Computed values

At the HSE level, interstitial W in 3C-SiC (space group F-43m) (remark: a lower state may be missing; this method missed its lab check on levels) shows a zero-phonon line energy E_ZPL for capture of an electron by the defect with charge +2 of 1.17 eV, a Franck–Condon relaxation energy on electron trapping by the +2 charge state of 0.39 eV, a mean phonon energy ħω for electron capture at q = +2 of 66 meV, a lower limit of the Huang-Rhys parameter for electron capture at q = +2 of 5.8, a classical ΔEb for nonradiative electron capture at charge +2 of 0.40 eV and an emission peak energy for radiative electron capture in charge state +2 of 0.79 eV. At the HSE level, a vanadium substitutional on zirconium in polar orthorhombic zirconium oxide (remark: this method missed its lab check on levels) shows a zero-phonon line energy E_ZPL for capture of an electron by the defect with charge 0 of 2.95 eV, a Franck–Condon relaxation energy on electron trapping by the 0 charge state of 1.60 eV, a mean phonon energy ħω for electron capture at q = 0 of 75 meV, a lower limit of the Huang-Rhys parameter for electron capture at q = 0 of 21.4, a classical ΔEb for nonradiative electron capture at charge 0 of 0.29 eV and an emission peak energy for radiative electron capture in charge state 0 of 1.36 eV. According to HSE, a titanium substitutional on gallium in CuAu-ordered AlGaAs2 (an ordered alloy) (remark: this method missed its lab check on levels) has a zero-phonon line energy E_ZPL for capture of an electron by the defect with charge +1 of 1.39 eV, a Franck–Condon relaxation energy on electron trapping by the +1 charge state of 0.15 eV, a mean phonon energy ħω for electron capture at q = +1 of 32 meV, a lower limit of the Huang-Rhys parameter for electron capture at q = +1 of 4.6, a classical ΔEb for nonradiative electron capture at charge +1 of 2.57 eV and an emission peak energy for radiative electron capture in charge state +1 of 1.24 eV. At the DD-RSH-CAM level, Zr on Mo's site in 2H-MoS2 (space group P63/mmc) shows a ZPL energy for hole capture by the -2 charge state of 0.74 eV, a Franck-Condon shift dFC for capture of a hole by a center of charge -2 of 0.02 eV, an emission peak energy for radiative hole capture in charge state -2 of 0.72 eV and a free-to-bound emission linewidth at 300 K (hole capture in charge state -2) of 0.07 eV. According to r2SCAN with HSE06 band edges, As on Zr's site in HfZrO4 (space group P21) (an ordered alloy) (remark: this method missed its lab check on levels) has a zero-phonon line energy E_ZPL for capture of an electron by the defect with charge +1 of 2.89 eV, a Franck–Condon relaxation energy on electron trapping by the +1 charge state of 1.98 eV, a mean phonon energy ħω for electron capture at q = +1 of 51 meV, a lower limit of the Huang-Rhys parameter for electron capture at q = +1 of 38.9, a classical ΔEb for nonradiative electron capture at charge +1 of 0.10 eV and an emission linewidth at 300 K for electron capture by the +1 charge state of 0.86 eV. At the HSE level, Cr on Si's site in zinc-blende GeSi (space group F-43m) (remark: this method missed its lab check on levels) shows a ZPL energy for hole capture by the -1 charge state of 0.63 eV. According to r2SCAN+rVV10 with HSE06 band edges, the ruthenium interstitial in alpha-germanium monotelluride (space group R3m, No. 160) (remark: a lower state may be missing; a charge may not be stable; this method missed its lab check on levels) has a ZPL energy for hole capture by the -1 charge state of 0.39 eV, a Franck-Condon shift dFC for capture of a hole by a center of charge -1 of 0.14 eV, a mean phonon energy Eph for capture of a hole by the -1 charge state of 12 meV, a Huang–Rhys factor S (lower bound, hole capture, q = -1) of 11.4, a crossing-point barrier for nonradiative multiphonon hole capture by the center in charge state -1 of 0.12 eV and a free-to-bound emission linewidth at 300 K (hole capture in charge state -1) of 0.20 eV. According to DD-RSH-CAM, a gadolinium substitutional on aluminum in monoclinic Al7InN8 (space group Cm, No. 8) (an ordered alloy, on the 2a site with 4 N neighbours at a mean 1.91 Å) has a zero-phonon line energy E_ZPL for capture of an electron by the defect with charge +1 of 4.60 eV, a Franck–Condon relaxation energy on electron trapping by the +1 charge state of 0.62 eV, a mean phonon energy ħω for electron capture at q = +1 of 67 meV, a lower limit of the Huang-Rhys parameter for electron capture at q = +1 of 9.3, a classical ΔEb for nonradiative electron capture at charge +1 of 6.37 eV and an emission peak energy for radiative electron capture in charge state +1 of 3.98 eV. At the r2SCAN with HSE06 band edges + a polaron self-interaction correction level, Ga on Si's site in Si2ON2 (space group Cmc21) (remark: this method missed its lab check on levels) shows a zero-phonon line energy E_ZPL for capture of an electron by the defect with charge 0 of 5.19 eV, a Franck–Condon relaxation energy on electron trapping by the 0 charge state of 0.99 eV, a mean phonon energy ħω for electron capture at q = 0 of 92 meV, a lower limit of the Huang-Rhys parameter for electron capture at q = 0 of 10.7, a classical ΔEb for nonradiative electron capture at charge 0 of 4.48 eV and an emission linewidth at 300 K for electron capture by the 0 charge state of 0.73 eV. At the HSE level, a substitutional lead impurity in cubic diamond (carbon) (remark: not converged with the cell's size) shows a zero-phonon line energy E_ZPL for capture of an electron by the defect with charge +1 of 5.07 eV, a Franck–Condon relaxation energy on electron trapping by the +1 charge state of 0.18 eV, a mean phonon energy ħω for electron capture at q = +1 of 143 meV, a lower limit of the Huang-Rhys parameter for electron capture at q = +1 of 1.3, a classical ΔEb for nonradiative electron capture at charge +1 of 32.40 eV and an emission peak energy for radiative electron capture in charge state +1 of 4.88 eV. At the DD-RSH-CAM level, the boron interstitial in 2H-molybdenum diselenide (space group P63/mmc, No. 194) (remark: a lower state may be missing; this method missed its lab check on levels) shows a ZPL energy for hole capture by the -1 charge state of 0.71 eV, a Franck-Condon shift dFC for capture of a hole by a center of charge -1 of 0.33 eV, a mean phonon energy Eph for capture of a hole by the -1 charge state of 48 meV, a Huang–Rhys factor S (lower bound, hole capture, q = -1) of 6.9, a crossing-point barrier for nonradiative multiphonon hole capture by the center in charge state -1 of 0.11 eV and an emission peak energy for radiative hole capture in charge state -1 of 0.38 eV. At the HSE level, Sr on Si's site in beta-Si3N4 (space group P63/m) (remark: a charge may not be stable) shows a zero-phonon line energy E_ZPL for capture of an electron by the defect with charge -1 of 3.53 eV, a Franck–Condon relaxation energy on electron trapping by the -1 charge state of 0.95 eV, a mean phonon energy ħω for electron capture at q = -1 of 99 meV, a lower limit of the Huang-Rhys parameter for electron capture at q = -1 of 9.7, a classical ΔEb for nonradiative electron capture at charge -1 of 1.74 eV and an emission peak energy for radiative electron capture in charge state -1 of 2.58 eV. According to r2SCAN with HSE06 band edges, a palladium substitutional on yttrium in cubic yttrium(III) oxide (on the 8a site with 6 O neighbours at a mean 2.28 Å) has a zero-phonon line energy E_ZPL for capture of an electron by the defect with charge 0 of 2.96 eV, a Franck–Condon relaxation energy on electron trapping by the 0 charge state of 1.33 eV, a mean phonon energy ħω for electron capture at q = 0 of 59 meV, a lower limit of the Huang-Rhys parameter for electron capture at q = 0 of 22.5, a classical ΔEb for nonradiative electron capture at charge 0 of 0.50 eV and an emission linewidth at 300 K for electron capture by the 0 charge state of 0.73 eV. At the DD-RSH-CAM level, the argon interstitial in w-aluminum nitride (remark: the carriers may be the host's own; a lower state may be missing; not converged with the cell's size; this method missed its lab check on levels) shows a zero-phonon line energy E_ZPL for capture of an electron by the defect with charge +1 of 4.10 eV, a Franck–Condon relaxation energy on electron trapping by the +1 charge state of 1.28 eV, a mean phonon energy ħω for electron capture at q = +1 of 86 meV, a lower limit of the Huang-Rhys parameter for electron capture at q = +1 of 14.9, a classical ΔEb for nonradiative electron capture at charge +1 of 1.54 eV and an emission peak energy for radiative electron capture in charge state +1 of 2.81 eV. According to r2SCAN+rVV10 with HSE06 band edges, a bromine substitutional on selenium in cristobalite-like germanium diselenide (space group I-42d, No. 122) (remark: this method missed its lab check on levels) has a ZPL energy for hole capture by the -1 charge state of 1.33 eV, a Franck-Condon shift dFC for capture of a hole by a center of charge -1 of 0.36 eV, a mean phonon energy Eph for capture of a hole by the -1 charge state of 22 meV, a crossing-point barrier for nonradiative multiphonon hole capture by the center in charge state -1 of 0.66 eV and a free-to-bound emission linewidth at 300 K (hole capture in charge state -1) of 0.33 eV. At the r2SCAN with HSE06 band edges level, a silicon substitutional on oxygen in A-lanthanum(III) oxide (on the 2d site with 4 La + 3 O neighbours at a mean 2.60 Å) (remark: an unsure finite-size correction) shows a zero-phonon line energy E_ZPL for capture of an electron by the defect with charge +5 of 2.66 eV, a Franck–Condon relaxation energy on electron trapping by the +5 charge state of 1.89 eV and an emission linewidth at 300 K for electron capture by the +5 charge state of 0.75 eV.